Computed values

Formula	Symmetry	Case	Functional	Remark	Result
ScNi4Au	F-43m	neutral vacant Ni site (Va_Ni), 24-atom cell	HISS	-	density of states within about 0.4 eV of the Fermi level 0.302 states/eV per atom; spin polarisation near the Fermi level 8.79 %; net spin moment of the cell 9.486 μB; largest spin moment on one atom 0.869 μB
Sr2Rh3Sn	R-3m	Ba-on-Sr substitution (Ba_Sr), 1 in 8	rev-vdW-DF2	doubtful: it includes the strain energy of another functional's geometry	substitution energy 0.38 eV
Au2Cu2SnBi (100)	I4mm	4.2 Å film	HSE06	-	computed band gap 0.00 eV
Ba4SrZn5 (110)	P4/mmm	11.2 Å film	r2SCAN	-	surface energy 0.48 J/m²
LuCo2Ge2	I4/mmm	(100) surface, 3.9 Å film	PBEsol+DMFT	-	largest lasting moment of a d shell in the paramagnet 0.322 μB; largest instantaneous moment of a d shell 1.425 μB; mass enhancement of the quasiparticles 1.460
ScMnO3	P21/c	-	r2SCAN+rVV10	not the ground state	computed widest gap near the Fermi level 0.949 eV; computed gap between filled and empty levels 0.949 eV
TiCo	Pnma	-	BEEF-vdW	-	density of states within about 0.4 eV of the Fermi level 0.875 states/eV per atom
SnGe2SiO8	P2/m	-	PBEsol	-	formation energy -1.93 eV per atom
ErV2Ga4	I4/mmm	-	SCAN+rVV10	-	net magnetic moment 0.43 μB per atom
Ni3CuAl2 (110)	P4/mmm	8.2 Å film	PBEsol	-	density of states within about 0.2 eV of the Fermi level 0.510 states/eV per atom
CaZnGe	P63/mmc	-	r2SCAN+rVV10	-	density of states within about 0.2 eV of the Fermi level 0.188 states/eV per atom
HfTa2WSi2	Fmm2	neutral Hf-on-W antisite, 36-atom cell	PBEsol	-	density of states within about 0.4 eV of the Fermi level 0.592 states/eV per atom
SrLaAgSTe2 (010)	Cmcm	7.2 Å film	PBEsol	-	ionization potential 4.04 eV
AgHg2GaSeS3	Cm	-	r2SCAN	-	volume 24.6 Å³ per atom
Zr3Se4Te2	C2/m	-	PET-MAD-S 1.6 (machine-learned potential)	doubtful: it includes the strain energy of another functional's geometry	formation energy -1.41 eV per atom
Bi2Pt2O7 pyrochlore	-	Ga-on-Pt substitution (Ga_Pt), 1 in 8	optB86b-vdW	doubtful: it includes the strain energy of another functional's geometry	substitution energy -3.14 eV